Simulation summary

* β-SiC, Si-site Ni, charge state -1, 3 unpaired electrons, free-carrier scattering neglected, defect concentration 1 × 10²⁰ cm⁻³: HSE06 (partly with r²SCAN force constants) + T-matrix and Boltzmann transport (remark: the same calculation in r2SCAN missed its lab check on dopants that give free carriers; leaves out scattering by the defect's spin or reorientation; may not be converged in the phonon mesh; from a small supercell, whose images affect the defect strongly) lattice thermal conductivity at room temperature with defect scattering from the mass difference only 324 W/mK